Calculated properties

We ran DD-r²SCAN on the (Mg<sub>Si</sub> + F<sub>i</sub>) complex in 4H-SiC [P6<sub>3</sub>mc] (Si(h) site, total magnetization 0 μ_B (q = -1) and 1 μ_B (q = -2), metastable structure at q = -1) (remark: a lower electronic state was found; one charge is never the lowest (negative U); from an extrapolated curve; such values missed their lab check) and found that its relaxation energy in charge state -2, from the equilibrium geometry of charge state -1 is 5.45 eV.
When La on Zr's site in HfZrO4 [Pc] (net spin 3 μB at charge +2 and 2 μB at charge +1) is calculated with DD-r²SCAN (remark: the same atoms are lower as another defect; the spin is unsure; from an extrapolated curve; such values missed their lab check), the relaxation energy in charge state +2, from the equilibrium geometry of charge state +1 is 1.19 eV and the Huang–Rhys factor on the q = +2 potential energy surface, starting from the q = +1 structure is 38.
When the (C<sub>O</sub> + Si<sub>Hf</sub>) complex in monoclinic HfO<sub>2</sub> (at the O site with 4 Hf neighbors (average distance 2.20 Å), spin moment 0 μB in the 0 charge state and 1 μB in the -1 charge state) is calculated with DFT-HSE06 (remark: it has rearranged away from the named sites; one charge is never the lowest (negative U); a lower electronic state was found; from an extrapolated curve; such values missed their lab check), the relaxation energy in charge state -1, from the equilibrium geometry of charge state 0 is 2.84 eV.
We ran HISS on the point defect F<sub>O</sub> in bromellite (BeO) (overall spin moment 1 μB when the defect charge is 0, 0 μB when it is -1) (remark: one charge is never the lowest (negative U); such values missed their lab check) and found that its relaxation energy in charge state 0, from the equilibrium geometry of charge state -1 is 2.61 eV, its Huang–Rhys factor on the q = 0 potential energy surface, starting from the q = -1 structure is 45, its 1D effective phonon energy ħΩ, charge 0, 0/-1 CCD is 53 meV, its relaxation energy in charge state -1, from the equilibrium geometry of charge state 0 is 2.36 eV, its Huang–Rhys factor on the q = -1 potential energy surface, starting from the q = 0 structure is 36 and its 1D effective phonon energy ħΩ, charge -1, 0/-1 CCD is 61 meV.
We ran DD-r²SCAN on interstitial B in C [Fd-3m] (net spin 0 μB at charge +1 and 1 μB at charge 0, in a metastable form at charge +1) (remark: such values missed their lab check) and found that its relaxation energy in charge state +1, from the equilibrium geometry of charge state 0 is 0.13 eV, its Huang–Rhys factor on the q = +1 potential energy surface, starting from the q = 0 structure is 1.4, its 1D effective phonon energy ħΩ, charge +1, +1/0 CCD is 88 meV, its relaxation energy in charge state 0, from the equilibrium geometry of charge state +1 is 0.13 eV, its Huang–Rhys factor on the q = 0 potential energy surface, starting from the q = +1 structure is 1.4 and its 1D effective phonon energy ħΩ, charge 0, +1/0 CCD is 87 meV.
We ran DFT-HSE06 on the point defect C<sub>N</sub> in Si<sub>2</sub>N<sub>2</sub>O [Cmc2<sub>1</sub>] (overall spin moment 1 μB when the defect charge is 0, 0 μB when it is -1) (remark: such values missed their lab check) and found that its relaxation energy in charge state 0, from the equilibrium geometry of charge state -1 is 0.96 eV, its Huang–Rhys factor on the q = 0 potential energy surface, starting from the q = -1 structure is 13, its 1D effective phonon energy ħΩ, charge 0, 0/-1 CCD is 64 meV, its relaxation energy in charge state -1, from the equilibrium geometry of charge state 0 is 0.98 eV, its Huang–Rhys factor on the q = -1 potential energy surface, starting from the q = 0 structure is 13 and its 1D effective phonon energy ħΩ, charge -1, 0/-1 CCD is 67 meV.
When P on Ge's site next to P on Ge's site in diamond-cubic Ge [Fd-3m] (net spin 0 μB at charge +2 and 1 μB at charge +1) is calculated with DD-r²SCAN (remark: the pair isn't bound at some charges; such values missed their lab check), the relaxation energy in charge state +2, from the equilibrium geometry of charge state +1 is 0.40 eV, the Huang–Rhys factor on the q = +2 potential energy surface, starting from the q = +1 structure is 19, the 1D effective phonon energy ħΩ, charge +2, +2/+1 CCD is 21 meV and the 1D effective phonon energy ħΩ, charge +1, +2/+1 CCD is 16 meV.
When the point defect Hg<sub>In</sub> in bixbyite In<sub>2</sub>O<sub>3</sub> (at the In site with 6 O neighbors (average distance 2.19 Å), spin moment 1 μB in the 0 charge state and 0 μB in the -1 charge state) is calculated with DFT-HSE06 (remark: such values missed their lab check), the relaxation energy in charge state 0, from the equilibrium geometry of charge state -1 is 0.77 eV, the Huang–Rhys factor on the q = 0 potential energy surface, starting from the q = -1 structure is 19, the 1D effective phonon energy ħΩ, charge 0, 0/-1 CCD is 35 meV, the relaxation energy in charge state -1, from the equilibrium geometry of charge state 0 is 0.89 eV, the Huang–Rhys factor on the q = -1 potential energy surface, starting from the q = 0 structure is 23 and the 1D effective phonon energy ħΩ, charge -1, 0/-1 CCD is 35 meV.
We ran r²SCAN+rVV10 with HSE06 band edges on Ce on In's site in zinc-blende InP [F-43m] (remark: unreliable, as a larger cell changes the relaxation energy greatly; not checked against measurements) and found that its lattice relaxation energy for electron capture by the +1 charge state is 0.22 eV and its average phonon energy ⟨ħω⟩ for electron trapping at a defect of charge +1 is 24 meV.
We ran DFT-r2SCAN on the (Ge<sub>Si</sub> + Na<sub>i</sub>) complex in alpha-quartz SiO<sub>2</sub> [P3<sub>2</sub>21] (M<sub>tot</sub> = 0 μ_B at q = +1, M<sub>tot</sub> = 1 μ_B at q = 0, metastable state at q = +1) (remark: one charge is never the lowest (negative U); such values missed their lab check) and found that its relaxation energy in charge state +1, from the equilibrium geometry of charge state 0 is 2.75 eV.
When a vacancy of Al in rhombohedral LaAlO3 [R-3c] (net spin 1 μB at charge -2 and 0 μB at charge -3) is calculated with DD-r²SCAN (remark: one charge is never the lowest (negative U); such values missed their lab check), the relaxation energy in charge state -2, from the equilibrium geometry of charge state -3 is 0.98 eV, the Huang–Rhys factor on the q = -2 potential energy surface, starting from the q = -3 structure is 30, the 1D effective phonon energy ħΩ, charge -2, -2/-3 CCD is 26 meV, the relaxation energy in charge state -3, from the equilibrium geometry of charge state -2 is 1.54 eV, the Huang–Rhys factor on the q = -3 potential energy surface, starting from the q = -2 structure is 46 and the 1D effective phonon energy ħΩ, charge -3, -2/-3 CCD is 29 meV.
When Au on Si's site next to interstitial C in diamond cubic Si [Fd-3m] (net spin 2 μB at charge +1 and 1 μB at charge 0) is calculated with DFT-HSE06 (remark: the same atoms are lower as another defect; the spin is unsure; such values missed their lab check), the relaxation energy in charge state +1, from the equilibrium geometry of charge state 0 is 0.10 eV, the Huang–Rhys factor on the q = +1 potential energy surface, starting from the q = 0 structure is 5.2, the 1D effective phonon energy ħΩ, charge +1, +1/0 CCD is 20 meV, the relaxation energy in charge state 0, from the equilibrium geometry of charge state +1 is 0.12 eV, the Huang–Rhys factor on the q = 0 potential energy surface, starting from the q = +1 structure is 5.5 and the 1D effective phonon energy ħΩ, charge 0, +1/0 CCD is 21 meV.
When interstitial W in stibnite Sb2S3 [Pnma] is calculated with r²SCAN+rVV10 with HSE06 band edges (remark: a lower state may be missing; unreliable, as a larger cell changes the relaxation energy greatly), the lattice relaxation energy for electron capture by the +5 charge state is 0.16 eV and the average phonon energy ⟨ħω⟩ for electron trapping at a defect of charge +5 is 29 meV.
When the point defect W<sub>i</sub> in zinc-blende GaAs [F-43m] (overall spin moment 2 μB when the defect charge is +2, 1 μB when it is +1) is calculated with HISS (remark: such values missed their lab check), the relaxation energy in charge state +2, from the equilibrium geometry of charge state +1 is 0.19 eV, the Huang–Rhys factor on the q = +2 potential energy surface, starting from the q = +1 structure is 14, the 1D effective phonon energy ħΩ, charge +2, +2/+1 CCD is 13 meV, the relaxation energy in charge state +1, from the equilibrium geometry of charge state +2 is 0.19 eV, the Huang–Rhys factor on the q = +1 potential energy surface, starting from the q = +2 structure is 12 and the 1D effective phonon energy ħΩ, charge +1, +2/+1 CCD is 14 meV.
We ran DD-r²SCAN on the (Al<sub>Si</sub> + v<sub>N</sub>) complex in β-Si<sub>3</sub>N<sub>4</sub> (at the N site with 3 Si neighbors (average distance 1.74 Å), spin moment 1 μB in the -1 charge state and 0 μB in the -2 charge state) (remark: the pair isn't bound at some charges; such values missed their lab check) and found that its relaxation energy in charge state -1, from the equilibrium geometry of charge state -2 is 0.94 eV, its Huang–Rhys factor on the q = -1 potential energy surface, starting from the q = -2 structure is 16, its 1D effective phonon energy ħΩ, charge -1, -1/-2 CCD is 49 meV, its relaxation energy in charge state -2, from the equilibrium geometry of charge state -1 is 0.96 eV, its Huang–Rhys factor on the q = -2 potential energy surface, starting from the q = -1 structure is 16 and its 1D effective phonon energy ħΩ, charge -2, -1/-2 CCD is 54 meV.
When the point defect Se<sub>O</sub> in monoclinic ZrO<sub>2</sub> (3-coordinate O site, mean O–Zr bond length 2.09 Å, spin-only moments 0 μB (charge +4) and 1 μB (charge +3), charge +4 in a higher-lying local minimum) is calculated with DFT-r2SCAN (remark: it has rearranged away from the named sites; one charge is never the lowest (negative U); such values missed their lab check), the relaxation energy in charge state +4, from the equilibrium geometry of charge state +3 is 1.68 eV, the Huang–Rhys factor on the q = +4 potential energy surface, starting from the q = +3 structure is 33, the 1D effective phonon energy ħΩ, charge +4, +4/+3 CCD is 48 meV, the relaxation energy in charge state +3, from the equilibrium geometry of charge state +4 is 1.56 eV, the Huang–Rhys factor on the q = +3 potential energy surface, starting from the q = +4 structure is 65 and the 1D effective phonon energy ħΩ, charge +3, +4/+3 CCD is 21 meV.
When the (Ga<sub>Zn</sub> + v<sub>O</sub>) complex in wurtzite ZnO [P6<sub>3</sub>mc] (overall spin moment 1 μB when the defect charge is +2, 0 μB when it is +1) is calculated with DD-r²SCAN (remark: one charge is never the lowest (negative U); the pair isn't bound at some charges; such values missed their lab check), the relaxation energy in charge state +2, from the equilibrium geometry of charge state +1 is 1.20 eV, the Huang–Rhys factor on the q = +2 potential energy surface, starting from the q = +1 structure is 71, the 1D effective phonon energy ħΩ, charge +2, +2/+1 CCD is 15 meV, the relaxation energy in charge state +1, from the equilibrium geometry of charge state +2 is 1.15 eV, the Huang–Rhys factor on the q = +1 potential energy surface, starting from the q = +2 structure is 56 and the 1D effective phonon energy ħΩ, charge +1, +2/+1 CCD is 18 meV.
We ran HISS on La-site vanadium in hexagonal La<sub>2</sub>O<sub>3</sub> (overall spin moment 1 μB when the defect charge is +1, 2 μB when it is 0) (remark: such values missed their lab check) and found that its relaxation energy in charge state +1, from the equilibrium geometry of charge state 0 is 1.54 eV, its Huang–Rhys factor on the q = +1 potential energy surface, starting from the q = 0 structure is 33, its 1D effective phonon energy ħΩ, charge +1, +1/0 CCD is 43 meV, its relaxation energy in charge state 0, from the equilibrium geometry of charge state +1 is 1.56 eV, its Huang–Rhys factor on the q = 0 potential energy surface, starting from the q = +1 structure is 37 and its 1D effective phonon energy ħΩ, charge 0, +1/0 CCD is 39 meV.
We ran HISS on the point defect Se<sub>O</sub> in beta-Ga<sub>2</sub>O<sub>3</sub> (at the O site with 3 Ga neighbors (average distance 1.91 Å), spin moment 0 μB in the +2 charge state and 1 μB in the +1 charge state) (remark: a lower electronic state was found; one charge is never the lowest (negative U); such values missed their lab check) and found that its relaxation energy in charge state +2, from the equilibrium geometry of charge state +1 is 2.77 eV and its relaxation energy in charge state +1, from the equilibrium geometry of charge state +2 is 2.51 eV.
We ran DFT-HSE06 on Nb on Ga's site in zinc-blende GaP [F-43m] (net spin 1 μB at charge +1 and 2 μB at charge 0) (remark: such values missed their lab check) and found that its relaxation energy in charge state +1, from the equilibrium geometry of charge state 0 is 0.12 eV, its Huang–Rhys factor on the q = +1 potential energy surface, starting from the q = 0 structure is 4.4, its 1D effective phonon energy ħΩ, charge +1, +1/0 CCD is 25 meV, its relaxation energy in charge state 0, from the equilibrium geometry of charge state +1 is 0.12 eV, its Huang–Rhys factor on the q = 0 potential energy surface, starting from the q = +1 structure is 4.4 and its 1D effective phonon energy ħΩ, charge 0, +1/0 CCD is 26 meV.
When the (N<sub>O</sub> + Si<sub>Ga</sub>) complex in InGaZnO<sub>4</sub> [P2/m] (cation-ordered structure, O site coordinated by 2 Ga + 2 Zn (mean distance 2.03 Å), total magnetic moment 1 μB for q = +3 and 0 μB for q = +2) is calculated with DFT-r2SCAN (remark: the pair isn't bound at some charges; one charge would lose its carrier to a band; from an extrapolated curve; such values missed their lab check), the relaxation energy in charge state +3, from the equilibrium geometry of charge state +2 is 1.09 eV and the Huang–Rhys factor on the q = +3 potential energy surface, starting from the q = +2 structure is 33.
We ran DD-r²SCAN on the point defect Si<sub>B</sub> in zinc-blende BN (overall spin moment 0 μB when the defect charge is +1, 1 μB when it is 0) (remark: one charge is never the lowest (negative U); such values missed their lab check) and found that its relaxation energy in charge state +1, from the equilibrium geometry of charge state 0 is 0.92 eV, its Huang–Rhys factor on the q = +1 potential energy surface, starting from the q = 0 structure is 9.9, its 1D effective phonon energy ħΩ, charge +1, +1/0 CCD is 85 meV, its 1D effective phonon energy ħΩ, charge 0, +1/0 CCD is 55 meV and its emission linewidth at 0 K for hole capture by the 0 charge state is 0.82 eV.
We ran DFT-r2SCAN on the point defect v<sub>Ca</sub> in CaF<sub>2</sub> [Fm-3m] (overall spin moment 1 μB when the defect charge is +1, 0 μB when it is 0) (remark: a lower electronic state was found; such values missed their lab check) and found that its relaxation energy in charge state 0, from the equilibrium geometry of charge state +1 is 2.96 eV.
When the point defect v<sub>Sr</sub> in tetragonal SrTiO<sub>3</sub> [I4/mcm] (overall spin moment 1 μB when the defect charge is -1, 0 μB when it is -2) is calculated with HISS (remark: one charge is never the lowest (negative U); depends on the cell's size; may include a distortion of the host itself; from an extrapolated curve; such values missed their lab check), the relaxation energy in charge state -1, from the equilibrium geometry of charge state -2 is 1.46 eV and the Huang–Rhys factor on the q = -1 potential energy surface, starting from the q = -2 structure is 45.
When the point defect Ag<sub>Ge</sub> in argutite (GeO<sub>2</sub>) (overall spin moment 1 μB when the defect charge is 0, 2 μB when it is -1) is calculated with DFT-r2SCAN (remark: such values missed their lab check), the relaxation energy in charge state 0, from the equilibrium geometry of charge state -1 is 0.74 eV, the Huang–Rhys factor on the q = 0 potential energy surface, starting from the q = -1 structure is 10, the 1D effective phonon energy ħΩ, charge 0, 0/-1 CCD is 60 meV, the relaxation energy in charge state -1, from the equilibrium geometry of charge state 0 is 0.84 eV, the Huang–Rhys factor on the q = -1 potential energy surface, starting from the q = 0 structure is 12 and the 1D effective phonon energy ħΩ, charge -1, 0/-1 CCD is 63 meV.
When the point defect Ce<sub>Si</sub> in ordered Ge<sub>0.25</sub>Si<sub>0.75</sub> [P-4m2] (ordered alloy, Wyckoff 2g, site coordination 2 Si + 2 Ge, d<sub>avg</sub> = 2.38 Å) is calculated with DD-RSH-CAM (remark: a charge may not be stable; unreliable, as a larger cell changes the relaxation energy greatly; this method missed its lab check on levels), the lattice relaxation energy for electron capture by the +1 charge state is 0.17 eV and the average phonon energy ⟨ħω⟩ for electron trapping at a defect of charge +1 is 17 meV.
We ran HISS on the (F<sub>N</sub> + Ge<sub>Ga</sub>) complex in wurtzite GaN (overall spin moment 1 μB when the defect charge is +2, 0 μB when it is +1) (remark: one charge is never the lowest (negative U); the pair isn't bound at some charges; such values missed their lab check) and found that its relaxation energy in charge state +2, from the equilibrium geometry of charge state +1 is 1.08 eV, its Huang–Rhys factor on the q = +2 potential energy surface, starting from the q = +1 structure is 30, its 1D effective phonon energy ħΩ, charge +2, +2/+1 CCD is 33 meV, its relaxation energy in charge state +1, from the equilibrium geometry of charge state +2 is 1.12 eV, its Huang–Rhys factor on the q = +1 potential energy surface, starting from the q = +2 structure is 30 and its 1D effective phonon energy ħΩ, charge +1, +2/+1 CCD is 34 meV.
When the point defect O<sub>N</sub> in 2H-AlN (overall spin moment 0 μB when the defect charge is +1, 1 μB when it is 0) is calculated with DFT-r2SCAN (remark: one charge is never the lowest (negative U); from an extrapolated curve; such values missed their lab check), the relaxation energy in charge state 0, from the equilibrium geometry of charge state +1 is 1.16 eV and the Huang–Rhys factor on the q = 0 potential energy surface, starting from the q = +1 structure is 21.
When the point defect F<sub>O</sub> in zircon-type ZrSiO<sub>4</sub> (overall spin moment 0 μB when the defect charge is +1, 1 μB when it is 0) is calculated with DD-r²SCAN (remark: one charge is never the lowest (negative U); such values missed their lab check), the relaxation energy in charge state +1, from the equilibrium geometry of charge state 0 is 1.08 eV, the Huang–Rhys factor on the q = +1 potential energy surface, starting from the q = 0 structure is 20, the 1D effective phonon energy ħΩ, charge +1, +1/0 CCD is 47 meV, the relaxation energy in charge state 0, from the equilibrium geometry of charge state +1 is 0.93 eV, the Huang–Rhys factor on the q = 0 potential energy surface, starting from the q = +1 structure is 17 and the 1D effective phonon energy ħΩ, charge 0, +1/0 CCD is 45 meV.
We ran r²SCAN+rVV10 with HSE06 band edges on Ti on As's site in α-As2Te3 [C2/m] (on the 4i site with 6 Te neighbours at a mean 2.87 Å) (remark: unreliable, as a larger cell changes the relaxation energy greatly; this method missed its lab check on levels) and found that its reorganization energy for hole capture by the q = 0 defect is 0.15 eV and its average vibrational quantum for hole capture by a center of charge 0 is 12 meV.
When the point defect Zn<sub>Y</sub> in C-type Y<sub>2</sub>O<sub>3</sub> (at the Y site with 6 O neighbors (average distance 2.28 Å), spin moment 0 μB in the -1 charge state and 1 μB in the -2 charge state) is calculated with DFT-r2SCAN (remark: it has rearranged away from the named sites; one charge is never the lowest (negative U); one charge would lose its carrier to a band; such values missed their lab check), the relaxation energy in charge state -1, from the equilibrium geometry of charge state -2 is 1.73 eV.
We ran DD-r²SCAN on the (B<sub>Ge</sub> + v<sub>Ge</sub>) complex in zinc-blende Si<sub>0.5</sub>Ge<sub>0.5</sub> (ordered alloy, total magnetic moment 0 μB for q = -1 and 1 μB for q = -2, metastable configuration for q = -1) (remark: the same atoms are lower as another defect; the spin is unsure; the pair isn't bound at some charges; such values missed their lab check) and found that its relaxation energy in charge state -1, from the equilibrium geometry of charge state -2 is 0.16 eV, its Huang–Rhys factor on the q = -1 potential energy surface, starting from the q = -2 structure is 7.0, its 1D effective phonon energy ħΩ, charge -1, -1/-2 CCD is 23 meV, its relaxation energy in charge state -2, from the equilibrium geometry of charge state -1 is 0.15 eV, its Huang–Rhys factor on the q = -2 potential energy surface, starting from the q = -1 structure is 6.3 and its 1D effective phonon energy ħΩ, charge -2, -1/-2 CCD is 24 meV.